Relaxed structures from a DFT study of an O vacancy near the interface of orthorhombic HfO2(100) on amorphous SiO2

They can include metastable forms and reference structures, such as a clean host or a free molecule. Learned potentials proposed many of the starting structures, and made any amorphous part.

A periodic cell (Hf50O173Si37), relaxed in r2SCAN:
260
Lattice="11.2608 0 0 0.0512 11.2991 0 0 0 25.829" pbc="T T T"
O 11.159 10.216 0.032
O 6.713 1.046 0.107
O 2.851 6.007 0.148
O 4.909 7.643 0.219
O 9.268 1.864 0.271
O 0.324 6.741 0.316
O 7.218 8.831 0.278
O 4.854 4.124 0.421
O 2.445 10.916 0.406
Hf 2.405 1.829 0.945
Hf 9.065 4.082 0.935
Hf 1.075 4.934 0.948
Hf 3.529 9.283 1.103
Hf 11.24 8.557 1.174
Hf 5.878 2.761 1.334
Hf 4.599 5.864 1.269
Hf 6.799 10.681 1.257
Hf 10.419 0.592 1.437
Hf 8.185 7.357 1.394
O 8.751 10.679 1.747
O 4.221 1.568 1.79
O 10.855 3.652 1.838
O 6.538 6.16 1.862
O 1.833 8.397 1.898
O 7.667 3.29 2.401
O 2.012 3.369 2.428
O 5.313 10.034 2.41
O 0.94 1.067 2.474
O 9.885 7.875 2.541
O 8.847 5.559 2.564
O 4.138 7.859 2.646
O 6.466 0.993 2.71
O 3.216 5.541 2.653
O 10.988 10.166 2.679
O 0.712 6.072 2.945
O 5.29 3.94 3.037
O 7.475 8.591 3.001
O 3.007 10.642 3.048
O 9.759 1.586 3.124
Hf 4.593 0.49 3.609
Hf 0.258 2.81 3.612
Hf 7.02 5.065 3.625
Hf 2.403 7.272 3.611
Hf 9.231 9.628 3.709
Hf 7.916 1.773 4.013
Hf 3.414 4.026 4.003
Hf 10.252 6.248 4.004
Hf 5.62 8.537 3.96
Hf 1.245 10.81 3.995
O 3.458 1.923 4.475
O 10.275 4.178 4.513
O 5.786 6.463 4.467
O 1.228 8.716 4.504
O 8.045 11.016 4.524
O 7.265 3.52 5.043
O 9.516 8.043 5.036
O 5.021 10.29 5.026
O 0.484 1.265 5.072
O 2.726 5.772 5.105
O 1.649 3.512 5.191
O 8.415 5.773 5.192
O 3.908 8.024 5.238
O 6.128 1.259 5.288
O 10.659 10.309 5.276
O 4.643 4.21 5.718
O 0.145 6.467 5.724
O 6.897 8.758 5.686
O 9.101 1.963 5.783
O 2.41 11.01 5.751
Hf 4.549 6.296 6.249
Hf 2.268 1.773 6.281
Hf 9.052 4.034 6.269
Hf 0.057 8.563 6.271
Hf 6.81 10.819 6.271
Hf 10.309 0.581 6.649
Hf 5.83 2.831 6.636
Hf 1.347 5.08 6.635
Hf 8.069 7.368 6.574
Hf 3.596 9.606 6.614
O 6.38 6.172 7.101
O 1.896 8.43 7.114
O 4.097 1.69 7.183
O 10.878 3.91 7.165
O 8.633 10.717 7.164
O 9.847 7.883 7.614
O 5.362 10.165 7.639
O 0.825 1.1 7.71
O 7.602 3.389 7.699
O 3.146 5.592 7.667
O 1.987 3.334 7.841
O 8.722 5.625 7.809
O 4.245 7.901 7.834
O 6.496 1.1 7.917
O 10.999 10.137 7.868
O 7.476 8.477 8.326
O 5.253 3.885 8.408
O 0.753 6.182 8.353
O 3.008 10.718 8.395
O 9.718 1.672 8.46
Hf 4.704 0.584 8.918
Hf 0.154 2.825 8.919
Hf 6.909 5.183 8.909
Hf 2.497 7.357 8.857
Hf 9.184 9.634 8.874
Hf 10.139 6.288 9.156
Hf 7.851 1.917 9.319
Hf 3.427 4.013 9.255
Hf 5.65 8.611 9.273
Hf 1.192 10.796 9.281
O 5.601 6.516 9.663
O 1.242 8.711 9.653
O 10.196 4.248 9.778
O 8.256 11.194 9.934
O 3.49 1.897 9.968
O 2.711 5.751 10.207
O 9.564 8.029 10.171
O 5.079 10.371 10.22
O 0.469 1.236 10.404
O 1.597 3.474 10.379
O 7.236 3.694 10.376
O 8.355 5.923 10.414
O 10.653 10.227 10.435
O 6.105 1.41 10.524
O 3.819 8.12 10.549
O 6.949 8.892 10.899
O 4.572 4.249 11.047
O 11.288 6.409 11.045
O 2.263 10.841 11.149
O 8.951 2.173 11.202
Hf 0.132 8.424 11.35
Hf 2.243 1.629 11.512
Hf 8.978 4.246 11.548
Hf 4.382 6.349 11.45
Hf 9.766 0.376 11.594
Hf 6.618 10.896 11.604
Hf 1.263 4.946 11.737
Hf 8.195 7.596 11.847
Hf 5.915 3.045 12.076
O 6.322 6.4 12.088
O 10.883 3.809 12.276
O 1.725 8.333 12.397
Hf 3.317 9.492 12.372
O 8.323 10.873 12.518
O 2.741 5.931 12.775
O 9.854 8.604 12.753
O 2.235 3.258 12.862
O 3.502 0.917 12.952
O 6.11 1.237 13.042
O 8.763 5.931 13.01
O 5.197 10.314 13.089
O 7.445 3.888 13.162
O 4.535 7.675 13.185
O 10.793 11.016 13.217
Si 6.049 7.202 13.539
O 7.232 8.262 13.526
O 4.707 3.43 13.606
Si 4.842 0.492 13.772
O 0.629 5.355 13.877
Si 10.671 3.994 13.983
Si 10.223 9.686 13.971
Si 3.212 3.435 14.189
Si 7.839 5.186 14.173
Si 2.102 5.976 14.315
O 2.784 9.767 14.282
O 0.192 2.611 14.509
O 6.413 5.971 14.541
O 0.218 8.984 14.701
O 2.914 4.802 15.036
O 9.07 9.752 15.112
O 2.138 7.319 15.164
Si 1.759 8.914 15.178
O 2.946 2.316 15.34
O 4.873 0.703 15.388
O 8.474 5.216 15.66
O 0.519 0.362 15.943
Si 11.247 1.882 15.935
O 9.652 1.795 16.3
Si 4.165 1.883 16.302
O 5.107 3.205 16.519
O 9.529 7.494 16.482
Si 9.14 9.073 16.591
O 1.686 9.462 16.725
Si 9.394 5.916 16.789
O 10.81 5.118 16.929
O 0.71 2.79 17.08
Si 0.549 10.551 17.134
O 7.564 3.064 17.243
O 7.705 9.208 17.384
O 10.344 9.855 17.364
Si 8.846 2.196 17.642
Si 6.126 3.588 17.719
O 3.71 1.452 17.811
Si 11.164 3.882 17.954
O 6.226 5.156 18.154
O 8.78 5.676 18.254
O 8.336 0.896 18.448
O 0.794 0.092 18.494
O 9.851 3.11 18.537
Si 7.036 8.969 18.863
O 5.639 2.737 19.012
Si 7.405 5.864 19.052
O 0.767 4.372 19.207
O 5.42 9.072 19.153
Si 4.294 1.877 19.283
O 7.305 7.445 19.291
O 1.324 6.911 19.648
O 7.732 10.052 19.848
Si 8.473 0.159 19.875
O 0.57 9.369 19.99
Si 0.34 10.951 19.965
O 4.698 0.546 20.085
O 10.056 11.22 20.224
O 3.344 2.696 20.336
Si 1.2 5.439 20.309
O 3.075 8.756 20.445
O 7.511 5.151 20.489
Si 1.544 8.242 20.544
Si 4.684 8.802 20.591
O 2.65 5.11 20.916
O 7.93 1.121 21.041
O 1.071 0.444 21.116
O 5.115 4.39 21.179
O 5.188 7.444 21.324
Si 3.605 3.922 21.398
O 0.189 5.506 21.584
Si 4.716 0.203 21.671
Si 6.594 4.675 21.724
O 5.103 9.934 21.677
O 1.012 7.94 22.053
Si 7.262 1.733 22.348
O 7.237 3.336 22.329
O 3.314 0.46 22.378
Si 1.739 0.666 22.549
O 5.782 1.105 22.48
Si 0.425 6.596 22.77
O 6.464 5.806 22.877
Si 5.432 7.053 22.878
O 3.414 3.671 23
O 1.426 2.14 23.144
O 4.043 6.729 23.621
O 10.328 6.71 23.638
O 8.111 1.386 23.7
O 6.138 8.258 23.727
O 1.269 10.884 23.655
O 1.585 6.207 23.816
Si 2.552 2.854 24.111
Si 2.777 6.959 24.635
O 3.347 1.746 24.96
Si 7.91 1.887 25.206
Si 10.131 6.403 25.233
O 2.598 8.48 25.161
Si 5.843 8.684 25.235
Si 1.151 11.056 25.239
O 1.886 3.571 25.47
O 10.629 4.752 25.497
O 7.415 3.385 25.585
O 5.171 10.103 25.635
O 0.591 1.225 25.766
O 8.588 5.859 25.794
O 9.63 7.955 25.819

A periodic cell (Hf50O173Si37, charge +2), relaxed in HSE06:
260
Lattice="11.2608 0 0 0.0512 11.2991 0 0 0 25.829" pbc="T T T"
O 11.161 10.216 0.044
O 6.718 1.062 0.139
O 2.863 6.001 0.135
O 4.936 7.645 0.207
O 9.273 1.885 0.291
O 0.334 6.741 0.31
O 7.238 8.833 0.267
O 4.866 4.127 0.436
O 2.445 10.905 0.388
Hf 2.409 1.819 0.933
Hf 9.079 4.088 0.935
Hf 1.087 4.935 0.924
Hf 3.542 9.266 1.044
Hf 4.611 5.872 1.25
Hf 11.248 8.551 1.168
Hf 6.804 10.673 1.244
Hf 5.891 2.769 1.343
Hf 10.426 0.59 1.426
Hf 8.193 7.358 1.383
O 4.225 1.588 1.797
O 8.757 10.69 1.759
O 10.868 3.689 1.856
O 6.544 6.168 1.876
O 1.849 8.414 1.89
O 7.677 3.305 2.417
O 2.021 3.375 2.44
O 5.316 10.05 2.399
O 0.938 1.079 2.471
O 9.885 7.886 2.538
O 3.234 5.554 2.649
O 8.853 5.572 2.578
O 4.153 7.87 2.628
O 6.475 1 2.718
O 10.998 10.17 2.675
O 0.727 6.108 2.951
O 7.481 8.615 2.988
O 9.776 1.605 3.123
O 5.304 3.949 3.056
O 3.013 10.675 3.052
Hf 4.593 0.498 3.583
Hf 0.268 2.819 3.596
Hf 7.027 5.073 3.618
Hf 2.413 7.282 3.58
Hf 9.234 9.64 3.682
Hf 5.628 8.547 3.932
Hf 7.93 1.786 3.997
Hf 3.426 4.036 3.988
Hf 10.264 6.261 3.991
Hf 1.256 10.822 3.973
O 3.485 1.942 4.491
O 10.313 4.204 4.536
O 5.812 6.485 4.485
O 1.255 8.735 4.507
O 8.073 11.037 4.529
O 9.54 8.056 5.033
O 5.047 10.301 5.012
O 0.511 1.277 5.069
O 7.292 3.534 5.052
O 2.745 5.787 5.103
O 1.672 3.524 5.214
O 8.433 5.787 5.203
O 3.933 8.037 5.235
O 6.155 1.276 5.299
O 10.671 10.326 5.261
O 4.667 4.235 5.721
O 0.16 6.489 5.736
O 6.927 8.78 5.673
O 2.436 11.032 5.745
O 9.132 1.993 5.778
Hf 4.564 6.303 6.225
Hf 0.077 8.58 6.231
Hf 6.831 10.827 6.238
Hf 2.297 1.779 6.255
Hf 9.083 4.047 6.253
Hf 8.081 7.385 6.545
Hf 10.335 0.602 6.606
Hf 5.859 2.849 6.611
Hf 1.359 5.098 6.623
Hf 3.624 9.619 6.576
O 6.394 6.211 7.125
O 1.915 8.465 7.112
O 4.113 1.75 7.203
O 10.891 3.945 7.209
O 8.646 10.776 7.169
O 9.851 7.927 7.612
O 5.376 10.19 7.617
O 0.837 1.127 7.697
O 7.624 3.414 7.705
O 3.156 5.613 7.665
O 8.75 5.645 7.818
O 4.261 7.931 7.848
O 11.02 10.164 7.833
O 6.511 1.129 7.927
O 1.99 3.356 7.884
O 7.49 8.519 8.326
O 5.293 3.922 8.407
O 0.775 6.232 8.365
O 3.035 10.75 8.375
O 9.747 1.726 8.467
Hf 2.498 7.409 8.819
Hf 9.196 9.678 8.832
Hf 4.723 0.581 8.874
Hf 0.186 2.831 8.915
Hf 6.931 5.202 8.876
Hf 10.146 6.392 9.121
Hf 3.474 4.003 9.213
Hf 1.206 10.822 9.21
Hf 7.871 1.925 9.292
Hf 5.678 8.627 9.263
O 5.641 6.537 9.71
O 1.256 8.762 9.654
O 10.422 4.363 9.902
O 3.542 1.892 9.967
O 8.276 11.22 9.963
O 2.739 5.768 10.174
O 9.547 8.104 10.178
O 5.123 10.39 10.195
O 0.536 1.247 10.381
O 7.296 3.708 10.377
O 8.397 5.94 10.384
O 10.659 10.303 10.369
O 1.684 3.461 10.479
O 6.16 1.44 10.562
O 3.842 8.113 10.582
O 6.938 8.89 10.945
O 4.596 4.249 11.029
O 11.26 6.567 11.012
O 2.323 10.861 11.137
O 9.087 2.235 11.168
Hf 4.427 6.323 11.438
Hf 0.1 8.586 11.352
Hf 2.295 1.581 11.472
Hf 9.025 4.286 11.491
Hf 1.225 5.129 11.471
Hf 9.731 0.384 11.571
Hf 6.601 10.906 11.628
Hf 8.188 7.579 11.844
Hf 5.965 3.034 12.038
O 6.354 6.291 12.146
Hf 3.308 9.43 12.319
O 1.701 8.327 12.363
O 10.916 4.011 12.458
O 8.3 10.966 12.553
O 2.587 5.891 12.757
O 9.809 8.561 12.761
O 3.449 1.063 13.011
O 8.831 5.849 12.975
O 6.052 1.254 13.064
O 5.109 10.358 13.052
O 10.829 10.883 13.109
O 1.941 3.302 13.244
O 7.555 3.811 13.16
O 4.545 7.546 13.218
O 4.639 3.438 13.494
O 7.219 8.207 13.534
Si 6.072 7.118 13.58
Si 4.774 0.517 13.783
Si 0.428 3.762 13.854
Si 10.226 9.632 13.975
Si 7.878 5.14 14.129
O 2.771 9.792 14.216
Si 3.298 3.489 14.321
O 0.708 5.263 14.397
Si 2.197 6.006 14.381
O 11.057 2.553 14.627
O 6.521 5.926 14.614
O 0.231 8.933 14.68
O 3.179 4.93 15.048
O 9.082 9.728 15.11
O 2.227 7.377 15.151
Si 1.778 8.948 15.151
O 4.777 0.684 15.398
O 2.914 2.391 15.435
O 8.799 4.972 15.436
O 0.358 0.312 15.949
Si 11.03 1.795 16.074
Si 4.12 1.839 16.371
O 9.443 7.402 16.35
O 9.472 1.686 16.452
O 5.071 3.153 16.522
Si 9.116 8.988 16.57
Si 9.398 5.83 16.707
O 1.706 9.503 16.683
O 0.569 2.744 17.106
O 10.81 5.127 17.075
Si 0.502 10.489 17.139
O 7.49 3.107 17.314
O 7.697 9.145 17.374
O 10.351 9.701 17.357
Si 8.712 2.196 17.783
Si 6.029 3.591 17.754
O 3.656 1.409 17.859
Si 11.098 3.85 18.047
O 8.576 5.605 18.051
O 6.058 5.162 18.155
O 0.742 0.059 18.473
O 8.173 0.923 18.587
O 9.768 3.105 18.616
Si 7.022 8.917 18.858
O 5.556 2.729 19.029
Si 7.306 5.826 18.993
O 5.412 9.039 19.146
Si 4.24 1.847 19.334
O 0.754 4.278 19.276
O 7.289 7.394 19.279
O 1.282 6.855 19.637
Si 8.433 0.086 19.94
O 7.733 9.968 19.853
O 0.585 9.337 19.952
Si 0.32 10.91 19.958
O 4.683 0.529 20.12
O 10.035 11.168 20.177
Si 1.187 5.397 20.331
O 3.293 2.666 20.373
O 7.47 5.071 20.404
O 3.068 8.681 20.412
Si 1.532 8.193 20.515
Si 4.67 8.764 20.582
O 2.648 5.099 20.914
O 1.037 0.412 21.109
O 7.934 0.97 21.168
O 5.093 4.348 21.197
O 5.194 7.418 21.316
Si 3.581 3.904 21.413
O 0.186 5.474 21.608
Si 4.69 0.166 21.701
Si 6.592 4.627 21.684
O 5.06 9.896 21.677
O 0.993 7.921 22.025
O 7.229 3.281 22.279
O 3.279 0.426 22.384
Si 7.233 1.683 22.392
Si 1.706 0.64 22.54
O 5.751 1.063 22.524
O 6.499 5.775 22.823
Si 0.425 6.59 22.766
Si 5.464 7.019 22.859
O 3.376 3.662 23.009
O 1.4 2.112 23.143
O 4.085 6.696 23.627
O 10.336 6.708 23.642
O 8.092 1.387 23.743
O 6.173 8.22 23.715
O 1.236 10.866 23.652
O 1.599 6.222 23.803
Si 2.522 2.83 24.102
Si 2.807 6.943 24.612
O 3.326 1.733 24.956
O 2.639 8.463 25.144
Si 7.911 1.9 25.234
Si 10.141 6.403 25.231
Si 5.873 8.674 25.209
Si 1.144 11.052 25.23
O 1.875 3.553 25.472
O 10.635 4.755 25.501
O 7.418 3.395 25.613
O 5.201 10.092 25.614
O 0.59 1.216 25.77
O 8.602 5.861 25.804
O 9.642 7.949 25.823

A periodic cell (Hf50O173Si37, charge +1, net moment 1 μB), relaxed in HSE06:
260
Lattice="11.2608 0 0 0.0512 11.2991 0 0 0 25.829" pbc="T T T"
O 9.636 7.945 0.003
O 11.167 10.206 0.044
O 6.722 1.043 0.123
O 2.86 5.998 0.14
O 4.924 7.637 0.216
O 9.272 1.861 0.266
O 0.33 6.737 0.319
O 7.228 8.826 0.275
O 4.871 4.125 0.429
O 2.448 10.908 0.399
Hf 2.404 1.815 0.941
Hf 9.072 4.076 0.932
Hf 1.081 4.931 0.943
Hf 3.536 9.272 1.085
Hf 11.243 8.546 1.181
Hf 5.885 2.758 1.337
Hf 4.605 5.862 1.264
Hf 6.802 10.669 1.258
Hf 10.419 0.581 1.431
Hf 8.187 7.35 1.394
O 4.221 1.578 1.799
O 10.86 3.669 1.849
O 8.754 10.679 1.758
O 6.539 6.161 1.876
O 1.84 8.405 1.904
O 7.668 3.292 2.406
O 2.011 3.363 2.435
O 5.312 10.037 2.412
O 0.933 1.065 2.474
O 9.88 7.874 2.547
O 3.216 5.539 2.648
O 8.845 5.559 2.572
O 4.144 7.856 2.64
O 6.468 0.99 2.714
O 10.988 10.162 2.682
O 0.715 6.089 2.948
O 5.294 3.945 3.042
O 7.475 8.603 2.994
O 9.764 1.592 3.118
O 3.008 10.656 3.051
Hf 4.591 0.486 3.6
Hf 0.258 2.803 3.604
Hf 7.02 5.06 3.622
Hf 2.405 7.268 3.599
Hf 9.23 9.624 3.703
Hf 7.921 1.769 4.008
Hf 3.417 4.021 3.994
Hf 10.254 6.245 4.001
Hf 5.622 8.534 3.952
Hf 1.248 10.806 3.989
O 3.473 1.927 4.489
O 10.293 4.184 4.527
O 5.798 6.469 4.479
O 1.244 8.72 4.513
O 8.061 11.021 4.533
O 7.278 3.516 5.045
O 9.528 8.04 5.04
O 5.033 10.288 5.025
O 0.497 1.261 5.073
O 2.737 5.769 5.104
O 1.658 3.509 5.199
O 8.424 5.77 5.198
O 3.92 8.023 5.239
O 6.144 1.257 5.295
O 10.667 10.305 5.275
O 4.654 4.216 5.715
O 0.155 6.472 5.727
O 6.914 8.763 5.679
O 9.118 1.97 5.778
O 2.422 11.014 5.751
Hf 4.553 6.29 6.235
Hf 2.277 1.766 6.271
Hf 9.061 4.028 6.26
Hf 0.069 8.559 6.259
Hf 6.818 10.812 6.26
Hf 10.316 0.576 6.635
Hf 5.833 2.828 6.624
Hf 1.351 5.078 6.626
Hf 8.078 7.368 6.562
Hf 3.603 9.603 6.603
O 6.386 6.188 7.109
O 1.905 8.438 7.122
O 4.101 1.709 7.195
O 10.881 3.926 7.186
O 8.639 10.732 7.174
O 9.851 7.89 7.618
O 5.362 10.169 7.634
O 0.824 1.106 7.71
O 7.6 3.391 7.699
O 3.144 5.598 7.668
O 8.731 5.626 7.811
O 4.251 7.905 7.84
O 6.49 1.105 7.926
O 1.984 3.338 7.855
O 11.007 10.143 7.864
O 7.487 8.49 8.323
O 5.257 3.908 8.397
O 0.762 6.196 8.354
O 3.016 10.731 8.393
O 9.724 1.688 8.456
Hf 2.5 7.36 8.845
Hf 4.699 0.579 8.907
Hf 0.161 2.818 8.908
Hf 6.909 5.182 8.877
Hf 9.195 9.635 8.86
Hf 10.151 6.304 9.14
Hf 3.436 4.007 9.239
Hf 7.855 1.904 9.303
Hf 5.663 8.616 9.258
Hf 1.198 10.801 9.27
O 5.624 6.523 9.678
O 1.26 8.724 9.66
O 10.239 4.267 9.816
O 8.273 11.198 9.944
O 3.498 1.913 9.964
O 2.72 5.744 10.213
O 9.578 8.03 10.175
O 5.106 10.369 10.211
O 0.488 1.237 10.403
O 1.586 3.481 10.41
O 7.24 3.691 10.367
O 8.354 5.935 10.394
O 10.663 10.233 10.425
O 6.119 1.412 10.541
O 3.834 8.113 10.548
O 6.962 8.882 10.911
O 4.589 4.246 11.037
O 0.039 6.421 11.05
O 8.991 2.19 11.181
O 2.293 10.863 11.151
Hf 0.136 8.442 11.345
Hf 4.42 6.34 11.425
Hf 2.259 1.64 11.507
Hf 8.963 4.263 11.476
Hf 9.759 0.371 11.579
Hf 6.62 10.895 11.611
Hf 1.284 4.976 11.716
Hf 8.204 7.589 11.841
Hf 5.93 3.025 12.059
O 6.353 6.364 12.125
Hf 3.319 9.474 12.331
O 10.798 3.929 12.433
O 1.728 8.327 12.391
O 8.324 10.892 12.522
O 2.76 5.942 12.756
O 9.855 8.59 12.751
O 2.183 3.296 12.898
O 3.521 1.011 12.95
O 8.799 5.87 13.01
O 6.117 1.237 13.056
O 5.162 10.34 13.066
O 7.499 3.853 13.17
O 4.553 7.667 13.169
O 10.798 10.994 13.195
Si 6.058 7.211 13.543
O 7.248 8.252 13.527
O 4.714 3.448 13.573
Si 4.83 0.512 13.77
O 0.706 5.426 13.966
Si 10.236 9.674 13.966
Si 10.914 4.121 14.074
Si 7.781 5.194 14.132
Si 3.233 3.45 14.178
O 2.786 9.808 14.235
Si 2.223 6.035 14.32
O 0.135 2.673 14.616
O 6.419 5.997 14.578
O 0.24 8.972 14.684
O 2.998 4.837 15.023
O 9.085 9.734 15.105
O 2.228 7.374 15.157
Si 1.786 8.957 15.153
O 2.929 2.35 15.334
O 4.835 0.707 15.384
O 8.576 5.08 15.532
O 0.437 0.361 15.957
Si 11.189 1.878 16.021
O 9.595 1.831 16.337
Si 4.133 1.883 16.304
O 9.469 7.433 16.4
O 5.082 3.196 16.51
Si 9.131 9.025 16.569
Si 9.362 5.862 16.732
O 1.707 9.505 16.693
O 10.779 5.075 16.926
Si 0.525 10.527 17.134
O 0.671 2.763 17.156
O 7.519 3.075 17.279
O 10.358 9.761 17.347
O 7.706 9.174 17.368
Si 8.792 2.209 17.691
Si 6.07 3.589 17.727
O 3.666 1.457 17.805
Si 11.121 3.875 18.004
O 6.15 5.16 18.142
O 8.686 5.636 18.159
O 0.748 0.075 18.488
O 8.311 0.894 18.476
O 9.801 3.121 18.579
Si 7.029 8.948 18.848
O 5.582 2.738 19.009
Si 7.352 5.849 19.021
O 5.418 9.055 19.141
O 0.725 4.388 19.233
Si 4.244 1.873 19.283
O 7.3 7.425 19.271
O 1.317 6.908 19.653
O 7.727 10.026 19.829
Si 8.457 0.134 19.89
O 0.578 9.362 19.982
Si 0.322 10.936 19.971
O 4.653 0.544 20.077
O 10.039 11.188 20.226
O 3.306 2.694 20.336
Si 1.188 5.447 20.328
O 7.477 5.122 20.446
O 3.076 8.741 20.436
Si 1.545 8.238 20.544
Si 4.682 8.797 20.581
O 2.638 5.104 20.912
O 1.047 0.436 21.118
O 7.917 1.079 21.063
O 5.094 4.37 21.193
O 5.189 7.448 21.322
Si 3.582 3.913 21.4
O 0.184 5.518 21.601
Si 4.692 0.2 21.662
Si 6.582 4.66 21.705
O 5.094 9.937 21.658
O 1.007 7.949 22.05
Si 7.242 1.721 22.349
O 7.234 3.322 22.301
O 3.292 0.445 22.373
Si 1.719 0.651 22.549
O 5.758 1.107 22.463
O 6.473 5.802 22.846
Si 0.425 6.613 22.779
Si 5.443 7.049 22.87
O 3.377 3.659 22.996
O 1.403 2.12 23.152
O 4.061 6.723 23.624
O 8.084 1.384 23.705
O 10.333 6.718 23.65
O 6.149 8.248 23.723
O 1.257 10.87 23.657
O 1.593 6.229 23.813
Si 2.529 2.838 24.109
Si 2.795 6.954 24.632
O 3.333 1.74 24.959
Si 7.91 1.883 25.21
Si 10.137 6.4 25.24
O 2.623 8.471 25.166
Si 5.856 8.675 25.229
Si 1.151 11.046 25.238
O 1.877 3.556 25.475
O 10.633 4.753 25.503
O 7.42 3.378 25.596
O 5.187 10.091 25.638
O 0.591 1.21 25.771
O 8.597 5.854 25.804
